Computed values

reaction TiF(OH)2(g) + e⁻ → TiF(OH)⁺(g) + OH⁻(g) + e⁻ by ωB97M-V//ωB97X-D3(BJ) (remark: not checked against measurements) => thermochemical threshold energy at 0 K 10.65 eV
gas-phase dissociative ionization e⁻ + TeH(tBu) → TeH⁺ + tBu + 2 e⁻ by ωB97M-V//ωB97X-D3(BJ) (remark: not checked against measurements) => thermochemical threshold energy at 0 K 11.01 eV
gas-phase dissociative electron attachment e⁻ + CH2SiMe3 → CH3Si(CH2)CH3⁻ + CH3, parent molecule: trimethylsilylmethyl radical by ωB97M-V//ωB97X-D3(BJ) (remark: not checked against measurements) => thermochemical threshold energy at 0 K 2.53 eV
the gas-phase dissociative ionization e⁻ + MoCl(CO) → Mo(CO) + Cl⁺ + 2 e⁻ by CCSD(T)//ωB97X-D3(BJ) (remark: not checked against measurements) => thermochemical threshold energy at 0 K 17.72 eV
process (CF3CO)2O(g) + e⁻ → CF3C(O)OC(O)CF2⁺(g, rearranged) + F(g) + 2e⁻, parent molecule: trifluoroacetic anhydride by PBE0-D3(BJ)//ωB97X-D3(BJ) => thermochemical threshold energy at 0 K 12.79 eV
electron-induced dipolar dissociation of gaseous MoSF2 into S⁻ and MoF2⁺ by PBE0-D3(BJ)//ωB97X-D3(BJ) (remark: not checked against measurements) => thermochemical threshold energy at 0 K 11.29 eV
gas-phase dissociative electron attachment e⁻ + SiMe2(SH) → SiMe(SH) + CH3⁻ by CCSD(T)//ωB97X-D3(BJ) (remark: not checked against measurements) => thermochemical threshold energy at 0 K 2.12 eV
gas-phase dissociative ionization e⁻ + AlF3(thf) → AlF3 + THF⁺ + 2 e⁻, thf: tetrahydrofuran by B2GP-PLYP-D3(BJ)//ωB97X-D3(BJ) (remark: not checked against measurements) => thermochemical threshold energy at 0 K 11.02 eV
process IrOBr4(g) + e⁻ → IrBr4(g) + O⁺(g) + 2e⁻ by B2GP-PLYP-D3(BJ)//ωB97X-D3(BJ) (remark: not checked against measurements; a ground state's spin is unsure) => thermochemical threshold energy at 0 K 16.90 eV
gas-phase negative ion formation via e⁻ + WO2(OH) → WO(OH)⁻ + O by CCSD(T)//ωB97X-D3(BJ) (remark: not checked against measurements; a ground state's spin is unsure) => thermochemical threshold energy at 0 K 5.73 eV
gas-phase dissociative ionization e⁻ + BMe3(PH3) → BMe2(PH3) + CH3⁺ + 2 e⁻ by PBE0-D3(BJ)//ωB97X-D3(BJ) (remark: not checked against measurements) => thermochemical threshold energy at 0 K 13.38 eV
gas-phase ion-pair formation e⁻ + SeCl(NEtMe) → SeCl⁻ + NEtMe⁺ (rearranged) + e⁻ by ωB97M-V//ωB97X-D3(BJ) (remark: not checked against measurements) => thermochemical threshold energy at 0 K 5.07 eV
gas-phase dissociative electron attachment e⁻ + SiCl3(NHtBu) → SiCl2(NHtBu)⁻ + Cl by r2SCAN-D4//ωB97X-D3(BJ) (remark: not checked against measurements) => thermochemical threshold energy at 0 K 2.61 eV
SiH3⁻ formation via Sb atom loss upon electron attachment to gas-phase Sb(SiH3) by ωB97M-V//ωB97X-D3(BJ) (remark: not checked against measurements) => thermochemical threshold energy at 0 K 0.80 eV
gas-phase dissociative electron attachment e⁻ + Ga(CH2SiMe3)Cl2 → Ga(CH2SiMe3)Cl⁻ + Cl by B2GP-PLYP-D3(BJ)//ωB97X-D3(BJ) (remark: not checked against measurements) => thermochemical threshold energy at 0 K 2.35 eV
FeH(CO)3⁺ + CO + 2e⁻ channel in electron ionization of gas-phase FeH(CO)4 by B2GP-PLYP-D3(BJ)//ωB97X-D3(BJ) (remark: not checked against measurements) => thermochemical threshold energy at 0 K 10.36 eV
gas-phase ion-pair formation e⁻ + AlH(NEtMe) → AlH⁻ + NEtMe⁺ (rearranged) + e⁻ by B2GP-PLYP-D3(BJ)//ωB97X-D3(BJ) (remark: not checked against measurements) => thermochemical threshold energy at 0 K 7.56 eV
gas-phase dissociative ionization e⁻ + BCl(OEt) → BCl + OEt⁺ (rearranged) + 2 e⁻ by B2GP-PLYP-D3(BJ)//ωB97X-D3(BJ) (remark: not checked against measurements) => thermochemical threshold energy at 0 K 10.54 eV
the gas-phase dissociative ionization e⁻ + W(N2) → W + N2⁺ + 2 e⁻ by ωB97M-V//ωB97X-D3(BJ) (remark: not checked against measurements; unsure, as CCSD(T) disagrees; includes a large, rough spin-orbit shift; a ground state's spin is unsure) => thermochemical threshold energy at 0 K 16.69 eV
gas-phase dissociative ionization e⁻ + SiI(OMe) → SiI⁺ + OCH3 + 2 e⁻ by ωB97M-V//ωB97X-D3(BJ) (remark: not checked against measurements) => thermochemical threshold energy at 0 K 11.79 eV
the gas-phase ion-pair formation e⁻ + InMeI → InI⁺ + CH3⁻ + e⁻ by B2GP-PLYP-D3(BJ)//ωB97X-D3(BJ) (remark: not checked against measurements) => thermochemical threshold energy at 0 K 9.35 eV
gas-phase dissociative electron attachment e⁻ + SnCp → Sn⁻ + Cp by PBE0-D3(BJ)//ωB97X-D3(BJ) (remark: not checked against measurements) => thermochemical threshold energy at 0 K 1.15 eV
gas-phase dissociative electron attachment e⁻ + SnMe(OH) → SnMe + OH⁻ by PBE0-D3(BJ)//ωB97X-D3(BJ) (remark: not checked against measurements) => thermochemical threshold energy at 0 K 2.23 eV
gas-phase dissociative electron attachment e⁻ + GaF3(PMe3) → GaF2(PMe3) + F⁻ by r2SCAN-D4//ωB97X-D3(BJ) (remark: not checked against measurements) => thermochemical threshold energy at 0 K 2.26 eV